With PW6B95-D3(BJ)//ωB97X-D3(BJ), we obtain for the gas-phase reaction SiH2INH2 + NH3 → SiH2(NH2)2 + HI (remark: the same calculation in ωB97M-V missed its lab check on activation energies; a lower saddle may exist) a TS enthalpy at 298 K relative to separated reactants (singlet pathway, step 1 of 2) of 34.3 kJ mol⁻¹.
With ωB97M-V//ωB97X-D3(BJ), we obtain for MoO2Cl2 + GeH2 → MoO2(GeH2Cl)Cl (insertion, gas phase) (remark: this method missed its lab check on activation energies) a TS enthalpy at 298 K relative to separated reactants (singlet pathway, step 2 of 2) of -127.0 kJ mol⁻¹.
With PBE0-D3(BJ)//ωB97X-D3(BJ), we obtain for the gas-phase ligand transfer Mo(N(CH3)2)4 + SiH2I2 -> Mo(N(CH3)2)3I + SiH2IN(CH3)2 (remark: not checked against measurements; part of the path wasn't followed, so the barrier may be higher; one step's saddle wasn't found in DFT) a TS enthalpy at 298 K relative to separated reactants (singlet pathway, step 2 of 2) of 10.5 kJ mol⁻¹.
With ωB97M-V//ωB97X-D3(BJ), we obtain for the exchange reaction RhCl3(g) + GeH4(g) → RhHCl2(g) + GeH3Cl(g) (remark: not checked against measurements; a ground state's spin is unsure; a lower saddle may exist) a TS enthalpy at 298 K relative to separated reactants (singlet pathway, step 2 of 2) of -85.5 kJ mol⁻¹.
With PW6B95-D3(BJ)//ωB97X-D3(BJ), we obtain for the gas-phase ligand exchange RuOF4 + Al(CH3)2Cl → RuOClF3 + Al(CH3)2F (remark: not checked against measurements) a TS enthalpy at 298 K relative to separated reactants (singlet pathway, step 1 of 2) of -43.5 kJ mol⁻¹.
With ωB97M-V//ωB97X-D3(BJ), we obtain for the gas-phase protolysis Pt(CH3)3Cp + HI → Pt(CH3)2CpI + CH4 (remark: this method missed its lab check on activation energies) a TS enthalpy at 298 K relative to separated reactants (singlet pathway, step 1 of 2) of 93.1 kJ mol⁻¹.
Calculations on the gas-phase ligand exchange PtH(CH3)2Cp + AlH3 → PtH2(CH3)Cp + AlH2(CH3) with r2SCAN-D4//ωB97X-D3(BJ) (remark: not checked against measurements) yield a TS enthalpy at 298 K relative to separated reactants (singlet pathway, step 2 of 2) of -39.3 kJ mol⁻¹.
With r2SCAN-D4//ωB97X-D3(BJ), we obtain for the gas-phase oxidative addition Rh(CH2CHCH2)(CO)2 + GeH4 → RhH(CH2CHCH2)(GeH3)(CO)2 (remark: the same calculation in ωB97M-V missed its lab check on activation energies; part of the path wasn't followed, so the barrier may be higher) an enthalpy change from the separated reactants to the singlet activated complex at 298 K of 1.2 kJ mol⁻¹.
Calculations on the gas-phase ligand exchange Ni(Me-amd)2 + BH3 → NiH(Me-amd) + BH2N(C(CH3)(NCH3))(CH3) (Me-amd: N,N'-dimethylacetamidinate) with PBE0-D3(BJ)//ωB97X-D3(BJ) (remark: not checked against measurements; spin-contaminated) yield a TS enthalpy at 298 K relative to separated reactants (singlet pathway, step 2 of 2) of -99.6 kJ mol⁻¹.
With r2SCAN-D4//ωB97X-D3(BJ), we obtain for the gas-phase ligand exchange Ir(Me-amd)(CO)2 + SiH3N(CH3)2 → Ir(N(CH3)2)(CO)2 + SiH3N(C(CH3)(NCH3))(CH3) (Me-amd: N,N'-dimethylacetamidinate) (remark: not checked against measurements; a far lower saddle may exist) a TS enthalpy at 298 K relative to separated reactants (singlet pathway, step 1 of 2) of 23.6 kJ mol⁻¹.
Calculations on the gas-phase ligand exchange MoCp2Cl2 + AlH3 → MoHCpCl2 + AlH2Cp with PBE0-D3(BJ)//ωB97X-D3(BJ) (remark: not checked against measurements) yield a TS enthalpy at 298 K relative to separated reactants (singlet pathway, step 2 of 2) of -30.2 kJ mol⁻¹.
With PBE0-D3(BJ)//ωB97X-D3(BJ), we obtain for the exchange reaction RhCl3(g) + In(CH3)3(g) → Rh(CH3)Cl2(g) + In(CH3)2Cl(g) (remark: not checked against measurements; a ground state's spin is unsure; part of the path wasn't followed, so the barrier may be higher) an enthalpy change from the separated reactants to the singlet activated complex at 298 K of -133.0 kJ mol⁻¹.
Calculations on the gas-phase ligand exchange Sc(Me-amd)Cp2 + SiH3N(CH3)2 → Sc(N(CH3)2)Cp2 + SiH3N(C(CH3)(NCH3))(CH3) (Me-amd: N,N'-dimethylacetamidinate) with PW6B95-D3(BJ)//ωB97X-D3(BJ) (remark: not checked against measurements) yield a TS enthalpy at 298 K relative to separated reactants (singlet pathway, step 1 of 2) of 23.5 kJ mol⁻¹.
With PW6B95-D3(BJ)//ωB97X-D3(BJ), we obtain for the gas-phase reaction Pt(OH)F5 + H2O → Pt(OH)2F4 + HF (remark: the same calculation in ωB97M-V missed its lab check on activation energies; strong spin-orbit coupling is left out) a TS enthalpy at 298 K vs. separated reactants (triplet path, step 2 of 2) of 42.5 kJ mol⁻¹.
With r2SCAN-D4//ωB97X-D3(BJ), we obtain for the gas-phase protolysis Ru(CH3)Cp(CO)2 + CH3OH → Ru(CH3O)Cp(CO)2 + CH4 (remark: the same calculation in ωB97M-V missed its lab check on activation energies) a TS enthalpy at 298 K relative to separated reactants (singlet pathway, step 2 of 2) of 67.6 kJ mol⁻¹.
With ωB97M-V//ωB97X-D3(BJ), we obtain for the gas-phase silylation Mo(CH2CHCH2)Cp(CO)2 + SiHCl3 → Mo(SiCl3)Cp(CO)2 + CH3CHCH2 (remark: not checked against measurements; DFT didn't confirm the whole path; part of the path wasn't followed, so the barrier may be higher) an enthalpy change from the separated reactants to the singlet activated complex at 298 K of 74.0 kJ mol⁻¹.
Calculations on the gas-phase protolysis Ru(C2H5)Cp(CO)2 + HBr → RuCpBr(CO)2 + C2H6 with ωB97M-V//ωB97X-D3(BJ) (remark: this method missed its lab check on activation energies) yield a TS enthalpy at 298 K relative to separated reactants (singlet pathway, step 1 of 2) of 61.9 kJ mol⁻¹.
Calculations on the exchange reaction RhF6(g) + SiCl4(g) → RhClF5(g) + SiCl3F(g) with PBE0-D3(BJ)//ωB97X-D3(BJ) (remark: not checked against measurements) yield a transition-state enthalpy at 298 K relative to the separated reactants, quartet path, step 1 of 2 of -21.6 kJ mol⁻¹.
Calculations on MoOCl3 + SiF2 → MoO(SiClF2)Cl2 (insertion, gas phase) with r2SCAN-D4//ωB97X-D3(BJ) (remark: the same calculation in ωB97M-V missed its lab check on activation energies) yield a transition-state enthalpy (298 K, doublet, step 2 of 2) relative to infinitely separated reactants of -126.1 kJ mol⁻¹.
Calculations on the gas-phase oxygen transfer Ru(CH3)Cp(CO) + N2O → RuO(CH3)Cp(CO) + N2 with ωB97M-V//ωB97X-D3(BJ) (remark: this method missed its lab check on activation energies; one step's saddle wasn't found in DFT; a far lower saddle may exist) yield a TS enthalpy at 298 K vs. separated reactants (triplet path, step 1 of 2) of 125.9 kJ mol⁻¹.
Calculations on the ligand-exchange reaction Pt(CH2CHCH2)2(g) + SiH3N(CH3)2(g) → Pt(CH2CHCH2)(N(CH3)2)(g) + SiH3CH2CHCH2(g) with ωB97M-V//ωB97X-D3(BJ) (remark: not checked against measurements) yield a TS enthalpy at 298 K relative to separated reactants (singlet pathway, step 1 of 2) of 89.9 kJ mol⁻¹.
Calculations on the gas-phase reaction PtF6 + HBr → PtBrF5 + HF with PBE0-D3(BJ)//ωB97X-D3(BJ) (remark: the same calculation in ωB97M-V missed its lab check on activation energies; strong spin-orbit coupling is left out) yield a TS enthalpy at 298 K vs. separated reactants (triplet path, step 2 of 2) of -51.1 kJ mol⁻¹.
Calculations on the gas-phase reaction Ru(C2H5)Cp(CO)2 + Si(O)(OSiH3)2 → Ru(OSi(OSiH3)2(CH2CH3))Cp(CO)2 (second reactant: a molecular model of a silanone, which is an Si=O; surface modeled: silica) with PW6B95-D3(BJ)//ωB97X-D3(BJ) (remark: not checked against measurements) yield a TS enthalpy at 298 K relative to separated reactants (singlet pathway, step 1 of 2) of -7.8 kJ mol⁻¹.
With ωB97M-V//ωB97X-D3(BJ), we obtain for the gas-phase addition WO2Cl2 + HCOOH → WO(HCOO)(OH)Cl2 (remark: not checked against measurements; part of the path wasn't followed, so the barrier may be higher) a TS enthalpy at 298 K relative to separated reactants (singlet pathway, step 1 of 2) of -34.7 kJ mol⁻¹.